## elementary step SiHOC(CF3)(CHC(CF3)(O))* → SiOC(CF3)(CHC(CF3)(O))* + H* over the Rh(100) slab
rev-vdW-DF2 results
remark: this method missed its lab check; further bonds break past the saddle
activation barrier from the adsorbed reactant: 0.52 eV

## the reaction IrF3* → IrF2* + F* on Ir(100)
r²SCAN+rVV10//rev-vdW-DF2 results
remark: the same calculation in rev-vdW-DF2 missed its lab check; further bonds break past the saddle
activation barrier from the adsorbed reactant: 0.48 eV

## the reaction Ru(Me-amd)2(CO)2* → Ru(Me-amd)(CO)2* + Me-amd* on Ru(0001) precovered with 5.0 O per nm², 1.59 nm² cell, Me-amd: N,N'-dimethylacetamidinate
optB88-vdW//rev-vdW-DF2 results
remark: the same calculation in rev-vdW-DF2 missed its lab check on clean surfaces' barriers
activation barrier from the adsorbed reactant: 0.48 eV
energy of the transition state relative to the gas-phase reactant: -3.28 eV

## reaction Co(EtCp)2* → Co(cyclo[C(CHCH3)CHCHCHCH])(EtCp)* + H* on Co/Si-terminated CoSi2(110)
rev-vdW-DF2 results
remark: this method missed its lab check
activation barrier from the adsorbed reactant: 0.92 eV
energy of the transition state relative to the gas-phase reactant: -0.83 eV

## splitting of HCOOH* into HCO* and OH* on the (110) face of molybdenum with preadsorbed iodine at 5.3 × 10¹⁴ cm⁻², lateral cell area: 1.12 nm²
RPBE//rev-vdW-DF2 results
remark: the layer rearranges into a higher form than its reference, and a lower one may exist; the reactant is unbound in this method, so this means little
activation barrier from the adsorbed reactant: 0.29 eV

## the reaction AlF2* → AlF* + F* on Al-terminated NiAl(100)
optB88-vdW//rev-vdW-DF2 results
remark: the same calculation in rev-vdW-DF2 missed its lab check
activation barrier from the adsorbed reactant: 0.38 eV

## dissociation of adsorbed RuCl4 into RuCl3* and Cl* on Al-terminated RuAl(100) bearing 4.7 C2H5 per nm², lateral cell area: 1.07 nm²
r²SCAN+rVV10//rev-vdW-DF2 results
remark: the same calculation in rev-vdW-DF2 missed its lab check on clean surfaces' barriers; the layer rearranges into a higher form than its reference, and a lower one may exist; the barrier may be too high, as the path starts above the reactants' lowest state; may be bound too weakly, as this method favours another spin
activation barrier from the adsorbed reactant: 0.75 eV

## reaction AlH(Cp)* → AlH* + (Cp)* on Al/Cu-terminated η2-CuAl(001) (axes b < c < a)
rev-vdW-DF2 results
remark: this method missed its lab check
activation barrier from the adsorbed reactant: 0.28 eV